Simulation summary

| compound | space group | system | method | valence band maximum below the vacuum level [eV] | lab value |
|---|---|---|---|---|---|
| MoS₂ | - | neutral vacant Mo site in a sheet, supercell of 36 atoms | LAK | 6.0 | - |
| Sr₂ZrTiO₆ | I4/m, #87 | (100)-oriented surface, film 8.3 angstroms in thickness | LDA+U | 6.1 | - |
| ZnS | P42/mnm | (001) surface, 15.2 Å film | PBE | 6.0 | ZnS (phase not stated): ionisation energy 7.5 eV (photothreshold) |
| 4H-Ge | - | (0001)-oriented surface, 20.0 Å film with H-terminated surfaces | rSCAN | 4.5 | - |